Ir [Fm-3m], B step (close-packed, with a triangular microfacet) on the (111) surface, unreconstructed, one layer high, from the vicinal (221) surface with terraces 7.8 Å wide / PBEsol (remark: the same calculation in r2SCAN+rVV10 missed its lab check) / step energy per repeat unit along the edge 662 meV / step energy per unit length 244.1 meV/Å
NiSi2, A step (close-packed, with a square microfacet) on the (111) surface, fluorite structure, unreconstructed, terrace ending in a whole Si-Ni-Si layer, one layer high, from the vicinal (113) surface with terraces 5.5 Å wide, third lowest-energy edge termination in PBEsol at midway chemical potentials, whose least coordinated atom is Ni with 4 neighbours, with 1 fewer Si atom per period than the crystal and its terraces would have / RPBE on rescaled PBEsol geometries (remark: the same calculation in r2SCAN+rVV10 missed its lab check) / step formation energy per period at chemical potentials midway between the elemental limits 711 meV / step line energy at the midpoint of the chemical potential range bounded by the pure elements 183.7 meV/Å / formation energy per step period at the chemical potential of elemental nickel 477 meV / formation energy per step period at the chemical potential of elemental silicon 946 meV
NiAl [Pm-3m], step along [010] on the Al-ended (100) surface, unreconstructed, one layer high, from the vicinal (301) surface with terraces 8.6 Å wide, lowest-energy edge termination in PBEsol at midway chemical potentials, whose least coordinated atom is Al with 8 neighbours, with 0.5 fewer Al atoms per period than the crystal and its terraces would have / RPBE on rescaled PBEsol geometries (remark: the same calculation in r2SCAN+rVV10 missed its lab check; not converged with the slab's thickness or the k-mesh; the unreconstructed terrace may be unstable against steps) / step formation energy per period at chemical potentials midway between the elemental limits -67 meV / step line energy at the midpoint of the chemical potential range bounded by the pure elements -23.1 meV/Å / formation energy per step period at the chemical potential of elemental nickel -389 meV / formation energy per step period at the chemical potential of elemental aluminum 255 meV
ruthenium [P6₃/mmc], step running along [-12-10] that results from misorientation towards (0001) on the (10-11) surface, monolayer-high step on the unreconstructed (10-12) vicinal surface, 6.0 Å wide terraces with closely spaced top two planes, PBEsol minimum-energy edge termination with 7-fold coordinated Ru as its least coordinated atom / PBEsol (remark: the same calculation in r2SCAN+rVV10 missed its lab check; depends on the convention for the terraces' area, here their perpendicular projection) / step energy per repeat unit along the edge 412 meV / step energy per unit length 153.4 meV/Å